Simulation summary

r2SCAN meta-GGA predicts that Pd5AuIn2 (I4/mmm) (remark: doubtful) has a density of states within about 0.4 eV of the Fermi level of 0.461 states/eV per atom.
vdW-DF-C09 gives the neutral point defect V(Pt) in intermetallic PtCu6Zn (P4/mmm) (32-atom cell) a density of states within about 0.4 eV of the Fermi level of 0.316 states/eV per atom.
DFT-LDA predicts that the point defect Ag(W) in β-tungsten diphosphide (12.5% Ag) has a density of states within about 0.4 eV of the Fermi level of 0.280 states/eV per atom.
GGA-PBEsol predicts that ruthenium boride (Ru7B3) (P63mc) has a density of states within about 0.4 eV of the Fermi level of 0.857 states/eV per atom.
optB86b-vdW gives a neutral Mg vacancy (next to 2 Bi and 10 Mg) in Mg8Bi (I4/mmm) (72-atom cell) (remark: doubtful) a density of states within about 0.4 eV of the Fermi level of 0.402 states/eV per atom.
HSE06 hybrid DFT gives titanium indium nitride (Ti3InN) (C2/m) a density of states within about 0.4 eV of the Fermi level of 0.458 states/eV per atom.
GGA-PBEsol predicts that the neutral point defect Pd(Cu) in intermetallic ScPdCuSn (F-43m) (32-atom cell) has a density of states within about 0.4 eV of the Fermi level of 0.389 states/eV per atom.
GGA-PBEsol predicts that S substituting for N (5-fold site) in BaCaCoN2 (C2/m) (8.33% S) has a density of states within about 0.4 eV of the Fermi level of 0.563 states/eV per atom, a spin polarisation near the Fermi level of -34.58 %, a net spin moment of the cell of 5.607 μB and a largest spin moment on one atom of 0.767 μB.
GGA-PBEsol gives Cu substituting for Rh in NbRhCo2 (P4/mmm) (1 in 8) (remark: doubtful: the cells may differ in a second way, such as a distortion that only some of them made, so their differences needn't come from the stated change) a density of states within about 0.4 eV of the Fermi level of 0.912 states/eV per atom.
optB88-vdW predicts that the point defect Pt(Ni) in intermetallic SrNiCuZn (R3m) (1 in 8) has a density of states within about 0.4 eV of the Fermi level of 0.478 states/eV per atom.
r2SCAN meta-GGA predicts that the point defect Ag(Zn) in intermetallic Pt2PdZn4 (I4/mmm) (1 in 16) has a density of states within about 0.4 eV of the Fermi level of 0.267 states/eV per atom.
HSE06 hybrid DFT predicts that lanthanum scandium rhodium germanide (La2ScRh4Ge3) (C222) has a density of states within about 0.4 eV of the Fermi level of 0.437 states/eV per atom.
HISS gives O substituting for S in TaS2 (R-3m) (3.12% O) (remark: doubtful: a reported test of magnetic order or of stability may not show what is said of it) a density of states within about 0.4 eV of the Fermi level of 0.221 states/eV per atom.
HSE06 hybrid DFT gives the point defect Ge(Mo) in A15 AlMo3 (1 in 24) a density of states within about 0.4 eV of the Fermi level of 0.371 states/eV per atom.
GGA-PBEsol gives the point defect Sn(Bi) (site 2 of 2) in iridium bismuth oxide (IrBi2O6) (Pc) (25% Sn) a density of states within about 0.4 eV of the Fermi level of 0.419 states/eV per atom.
GGA-PBEsol predicts that intermetallic Sc3Ru2Ni (P4/mmm) has a density of states within about 0.4 eV of the Fermi level of 0.546 states/eV per atom.
r2SCAN meta-GGA gives intermetallic CoPt2Ni2 (I4mm) a density of states within about 0.4 eV of the Fermi level of 1.021 states/eV per atom, a spin polarisation near the Fermi level of -65.92 % and a largest spin moment on one atom of 2.106 μB.
HSE06 hybrid DFT predicts that Y4Sb3 (I-43d) has a density of states within about 0.4 eV of the Fermi level of 0.795 states/eV per atom.
DFT-LDA predicts that Sc6Al2CO (Fm-3m) has a density of states within about 0.4 eV of the Fermi level of 0.465 states/eV per atom.
HSE06 hybrid DFT predicts that the neutral point defect V(Zn) (8-fold site) in palladium zinc tin germanide (Pd4Zn2SnGe) (P4/mmm) (32-atom cell) has a density of states within about 0.4 eV of the Fermi level of 0.313 states/eV per atom.
HSE06 hybrid DFT predicts that the neutral point defect H(i) in yttrium cobalt antimonide (YCoSb2) (P4/nmm) (32-atom cell) has a density of states within about 0.4 eV of the Fermi level of 0.301 states/eV per atom, a spin polarisation near the Fermi level of -21.66 %, a net spin moment of the cell of 13.17 μB and a largest spin moment on one atom of 1.774 μB.
HSE06 hybrid DFT predicts that the neutral point defect In(Ga) (8-fold site) in intermetallic SrIn4Ga3 (P4/mmm) (32-atom cell) has a density of states within about 0.4 eV of the Fermi level of 0.288 states/eV per atom.
HISS gives As substituting for P in BaPdCu5P2 (P4/mmm) (1 in 8) a density of states within about 0.4 eV of the Fermi level of 0.146 states/eV per atom.
rVV10 gives the point defect Al(Ni) in Ni2PTe2 (P63/mmc) (1 in 12) a density of states within about 0.4 eV of the Fermi level of 0.583 states/eV per atom.